Calculated properties

1. wurtzite ZnO doped with 41.7% Cd on the cation sites, zero external stress, random alloy modelled by one Zn28Cd20O48 SQS, no domain walls: r²SCAN+rVV10 (remark: this method missed its lab check; the gap is narrow, which makes responses unsure) d33 24.1 pm/V, d31 -11.5 pm/V, d15 -22.3 pm/V, clamped-film piezoelectric coefficient d33,f along c 9.00 pm/V
2. polar Pca2₁ phase of HfO2 with 6.25 cat.% La and 6.25 cat.% Nb, mechanically free, single Hf28La2Nb2O64 SQS, monodomain, long axis as 1, polarization as 3, sign of P taken from the fluorite reference: DFT-PBEsol (remark: not checked against measurements) d33 -2.6 pm/V, d31 -3.8 pm/V, d32 -1.5 pm/V, d15 -3.1 pm/V, d24 8.7 pm/V, clamped-film piezoelectric coefficient d33,f along c -4.27 pm/V
3. wurtzite GaN with Li on 4.17% of the cation sites and Si on 8.33% of the cation sites, stress-free, one quasi-random Ga42Si4Li2N48 cell, single domain: DFT-HSE06 (remark: the same calculation in r2SCAN+rVV10 missed its lab check) d33 2.6 pm/V, d31 -1.3 pm/V, d15 -2.8 pm/V, clamped-film piezoelectric coefficient d33,f along c 2.01 pm/V
4. Gd–Ti co-doped polar o-phase HfO2 (Pca2_1) with Gd on 6.25% and Ti on 3.12% of cation sites, compensated by vacancies on 1.56% of O sites, mechanically free, single Hf29Gd2TiO63 SQS, monodomain, long axis as 1, polarization as 3, sign of P taken from the fluorite reference: DFT-HSE06 (remark: not checked against measurements) d33 -2.1 pm/V, d31 -9.3 pm/V, d32 -1.7 pm/V, d15 -7.0 pm/V, d24 5.5 pm/V, clamped-film piezoelectric coefficient d33,f along c -4.37 pm/V
5. wurtzite AlN with C on 2.08% of the anion sites and O on 2.08% of the anion sites, stress-free, Al48CN46O cell, single domain: DFT-r2SCAN (remark: the same calculation in r2SCAN+rVV10 missed its lab check) d33 4.8 pm/V, d31 -2.0 pm/V, d15 -2.3 pm/V, clamped-film piezoelectric coefficient d33,f along c 3.64 pm/V
6. wurtzite Al0.75Sc0.25N with Si on 18.8% of the cation sites and compensating vacancies on 6.25% of the cation sites, stress-free, one quasi-random Al24Sc12Si9N48 cell, single domain: DFT (LDA) (remark: the same calculation in r2SCAN+rVV10 missed its lab check) d33 26.3 pm/V, d31 -8.2 pm/V, d15 -2.1 pm/V, clamped-film piezoelectric coefficient d33,f along c 16.08 pm/V
7. cation-deficient wurtzite ZnO with 2.08% of cation sites vacant to compensate La on 4.17% of cation sites, zero external stress, random alloy modelled by one Zn45La2O48 SQS, no domain walls: DFT-r2SCAN (remark: the same calculation in r2SCAN+rVV10 missed its lab check) d33 13.2 pm/V, d31 -6.0 pm/V, d15 -12.0 pm/V, clamped-film piezoelectric coefficient d33,f along c 7.25 pm/V
8. Ge-alloyed polar Pca2₁ Hf0.25Zr0.75O2 with Ge on 6.25% of cation sites, mechanically free, single Zr23Hf7Ge2O64 SQS, monodomain, long axis as 1, polarization as 3, sign of P taken from the fluorite reference: DFT-HSE06 (remark: not checked against measurements) d33 -2.4 pm/V, d31 -9.7 pm/V, d32 -1.4 pm/V, d15 -11.7 pm/V, d24 10.7 pm/V, clamped-film piezoelectric coefficient d33,f along c -4.62 pm/V